Computed values

compound & case & method & remark & result \\
\hline
H-passivated diamond(111) with a single H on each top-layer C & band of the symmetric Hf-Cl stretch of Cl bonded to Hf (one mode per cell) at the reacting site after the step C-H* + HfCl4 → C-HfCl3* + HCl, 0.9 nm² cell & r2SCAN+rVV10 & the product may have lower forms & mean bond length ⟨r⟩ of the stretching bonds 2.322 Å; axial component of the bond's Cartesian interatomic force constant 14.8 eV/Å² \\
the reaction 2 Co(Me-amd)2(g) + SiH2Cl2(g) → Co2Si(s) + 2 HMe-amd(g) + 2 CH3NCNCH3(g) + C2H4(g) + 2 HCl(g) & HMe-amd: N,N'-dimethylacetamidine, Me-amd: N,N'-dimethylacetamidinate & ωB97M(2) with measured sublimation enthalpies and rev-vdW-DF2's formation energy of the solid & the same calculation in ωB97M-V missed its lab check & reaction enthalpy at 298 K 1.52 eV \\